When monoclinic CN2Na2 (C2/m) is calculated with HSE06, on r²SCAN's cells, the pressure derivative of the energy gap calculated with HSE06 is 159 meV per GPa and the HSE06 bandgap deformation potential dE_g/dlnV is -7.33 eV.